Computed values

formula & space group & functional & bulk modulus [GPa] \\
\hline
potassium barium strontium iodide (K$_{2}$BaSrI$_{6}$) & C2/m & DFT-PBEsol & 13 \\
H$_{6}$O$_{2}$ICl & R3m & PBEsol+D3(BJ) & 12 \\
IrRh$_{7}$ intermetallic & Fm$\bar{3}$m & DFT-PBEsol & 308 \\
platinum gallium germanide (Pt$_{4}$GaGe) & P4/mmm & DFT-PBEsol & 204 \\
nickel cobalt silicide (NiCo$_{2}$Si$_{2}$) & P3m1 & DFT-HSE06 & 219 \\
TaNb$_{3}$As$_{4}$O$_{4}$ & Cm & MACE-MPA-0 (machine-learned potential) & 71 \\
Hf$_{2}$WSn$_{3}$ intermetallic & R$\bar{3}$m & DFT-HSE06 & 134 \\
Ca$_{3}$Ru$_{2}$Au intermetallic & P4/mmm & MACE-MPA-0 (machine-learned potential) & 42 \\